First-principles data

* RbPt₂F₁₁ in #72: r2SCAN energy above hull 4 meV/atom, cohesive energy 3.21 eV/atom, density 4.53 g/cm³, formation energy with spin-orbit coupling -1.696 eV/atom
* Sr₂Al₃Si in #25: r2SCAN permittivity at 633 nm (ε1) 12, permittivity at 633 nm (ε2) 17
* Mg₂ZrGa in #123: r2SCAN volume 19.4 Å³ per atom
* Ra₂CuHgO₄ in #123: r2SCAN magnetic moment 0.00 μB per atom
* SrAgP₃O₉ in #2: r2SCAN shifted to the HSE06 gap refractive index at long wavelengths 1.63, electronic permittivity 2.65, refractive index at 589 nm 1.64, birefringence at long wavelengths 0.026, birefringence at 589 nm 0.027, Abbe number 73
* Sr2Mg2Al15 in R-3m: r2SCAN mean Bader basin volume (Sr) 19.3 Å³, mean Bader basin volume (Mg) 6.5 Å³, mean Bader basin volume (Al) 21.1 Å³
* CsWOBr₄ in #5: r2SCAN+U+rVV10 formation energy -1.34 eV per atom
* BaPdGa₃ in #107: r2SCAN colour CIELAB (L*) 84, colour CIELAB (a*) -1, colour CIELAB (b*) 11, colour CIELAB (C*) 11
* europium(II) metaborate in #60, Mössbauer signal from 151Eu nuclei: r2SCAN isomer shift against EuF3 (Eu) -14.2 mm/s, quadrupole coupling (Eu) 4.08 mm/s, field gradient Vzz (Eu) 3.25 ×10²¹ V/m², field gradient's asymmetry (Eu) 0.56
* YNiSi in #62: r2SCAN shear modulus 66.1 GPa, Young's modulus 167 GPa, Poisson ratio 0.26, density 5.73 g/cm³, hydrostatic bulk modulus 115 GPa, universal anisotropy index 0.41
* Sr₃Pt₄Zn₇ in #12: r2SCAN colour CIELAB (L*) 83, colour CIELAB (a*) 0.00, colour CIELAB (b*) 11, colour CIELAB (C*) 11
* CsLuZnTeSe₂ in #63: r2SCAN+rVV10 mean Bader basin volume (Cs) 39.2 Å³, mean Bader basin volume (Lu) 14.9 Å³, mean Bader basin volume (Zn) 14.7 Å³, mean Bader basin volume (Te) 41.8 Å³, mean Bader basin volume (Se) 38.8 Å³
* Ca₂MnTe₃ in #63: HSE06 calculated band gap 2.16 eV
* Sr₄GaP₄ in #137: r2SCAN+rVV10 unscreened plasma energy of free electrons 1.73 eV, least unscreened plasma energy over polarisations 1.62 eV, lowest plasmon 13.35 eV, sunlight absorbed by an opaque piece 75 %, daylight through a 10 nm film 66 %, width of hyperbolic range 0.00 eV
* Sn5GeSe6 in C2/m: r2SCAN+rVV10 formation energy -0.38 eV per atom
* YMgNi₂ in #38: r2SCAN electrons per atom (filled shells, Y 4d) 2.4, band centre from the Fermi level (filled shells, Y 4d) -2.14 eV, electrons per atom (filled shells, Ni 3d) 9.0, band centre from the Fermi level (filled shells, Ni 3d) -1.74 eV
* Al₂SbSe₄ in #126: r2SCAN+rVV10 electron mass (in the ab plane) 1.2 m_e, electron mass (along c) 2.9 m_e
* ZnTeO₄ in #13: r2SCAN bulk over shear modulus 2.20, longitudinal sound speed 6.10 km/s, transverse sound speed 3.25 km/s, mean sound speed 3.63 km/s, Debye temperature 483 K, minimum lattice thermal conductivity 1.4 W/(m K)
* In₂P₂S₆ in #7: r2SCAN with spin–orbit coupling valence spin splitting 4 meV, valence spin splitting coefficient α 0.05 eV Å, conduction spin splitting 1 meV
* BaCaMgSn₂ in #119: r2SCAN volume 33.0 Å³ per atom
* C₁₀H₁₄CdN₈O₂ in #2: r2SCAN+rVV10 formation energy -0.14 eV per atom
* tricopper silicide in #25: r2SCAN interband ε2 (3 eV) 12, interband ε2 (5 eV) 7.5
* Cs₃Fe₂Cl₉ in #164: r2SCAN+U+rVV10 gap slope with pressure -9.3 meV/GPa, calculated gap slope with log volume 0.20 eV, log moment slope with log volume 0.04, hydrostatic bulk modulus 21.2 GPa
* Pd2PtIn in P4/mmm: r2SCAN (remark: metallic, and in good metals electrons carry most of the heat) electronic thermal conductivity by Wiedemann Franz at 300 K 63 W/(m K), bulk over shear modulus 3.47, longitudinal sound speed 4.29 km/s, transverse sound speed 1.96 km/s, mean sound speed 2.20 km/s, Debye temperature 260 K, minimum lattice thermal conductivity 0.72 W/(m K)
* KV2AsO8 in C2/m: r2SCAN distance to the next valence band 0.31 eV
* Y₃Ag₄SnS₈ in #166: r2SCAN plasma frequency 2.22 eV, rms Fermi velocity 6.61 ×10⁵ m/s, resistivity times mean free path 68.1 ×10⁻¹⁶ Ω m², lowest plasma frequency 1.56 eV, highest plasma frequency 2.48 eV, resistivity times mean free path along best axis 55.6 ×10⁻¹⁶ Ω m²
* Tutton salt Tl₂Cu(SO₄)₂·6H₂O: HSE06 calculated least direct gap 4.34 eV, calculated band gap with spin-orbit coupling 4.33 eV
* Cs₂GeI₂Br₂ in #139: r2SCAN+rVV10 formation energy -1.33 eV per atom
* Fe₅Rh₃ in #65: r2SCAN log moment slope with log volume 0.30, hydrostatic bulk modulus 209 GPa
* La₄RuAu₃ in #123: r2SCAN nearest neighbours (La–Ru) 3.11 Å, nearest neighbours (La–Au) 3.23 Å
* Sc₄InSnC₂ in #187: r2SCAN interband ε2 (3 eV) 9.2, interband ε2 (5 eV) 8.2
* MgV₃Ru₄ in #123: r2SCAN permittivity at 633 nm (ε1) 16, permittivity at 633 nm (ε2) 50